Q: What does DFT (r2SCAN) give for neutral In_i in In3PSb2 (P-3m1) (24 atoms per supercell)?
A: The largest host-atom relaxation distance is 0.494 Å.

Task: estimate the DFT (r2SCAN) result for a neutral B vacancy (site 1 of 3) in Ta2NbMoB4 (Amm2) (24-atom cell).
Answer: largest host-atom relaxation distance 0.065 Å

Task: estimate the DFT (r2SCAN) result for neutral O_i in AlIn5N5As (P3m1) (36 atoms per supercell) (remark: doubtful: a reported test of magnetic order or of stability may not show what is said of it).
Answer: largest host-atom relaxation distance 1.656 Å

Task: estimate the r²SCAN+D3(BJ) result for neutral Mo_i in ReMo2NbS8 (Pmm2) (24 atoms per supercell) (remark: doubtful: the cells may differ in a second way, such as a distortion that only some of them made, so their differences needn't come from the stated change).
Answer: largest host-atom relaxation distance 1.130 Å

Task: estimate the DFT-PBEsol result for a neutral O interstitial in MgLa2FeO6 (R-3) (40-atom cell).
Answer: largest host-atom relaxation distance 0.535 Å

Q: What does DFT (r2SCAN) give for neutral O_i in SnMnSb2O8 (Cmmm) (24 atoms per supercell) (remark: not the ground state)?
A: The largest host-atom relaxation distance is 0.711 Å.

Q: What does DFT (r2SCAN) give for neutral F_i in HgNaRbF6 (P312) (27 atoms per supercell)?
A: The largest host-atom relaxation distance is 0.793 Å.

Task: estimate the DFT (r2SCAN) result for neutral H_i in Sn3Cu2AuNi6 (I4/mmm) (24 atoms per supercell).
Answer: largest host-atom relaxation distance 0.215 Å

Task: estimate the DFT (r2SCAN) result for neutral O_i in Sn3PbSe4 (Cmmm) (32 atoms per supercell).
Answer: largest host-atom relaxation distance 0.470 Å

Q: What does DFT (r2SCAN) give for neutral Zn_i in Zn4Pt3La2Mg (P-4m2) (30 atoms per supercell)?
A: The largest host-atom relaxation distance is 0.558 Å.

Task: estimate the DFT (r2SCAN) result for neutral N_i in Rh3V (P63/mmc) (24 atoms per supercell).
Answer: largest host-atom relaxation distance 0.133 Å

Task: estimate the DFT (r2SCAN) result for neutral Cu_i in Hg2Cd2STe3 (Pmm2) (32 atoms per supercell).
Answer: largest host-atom relaxation distance 0.271 Å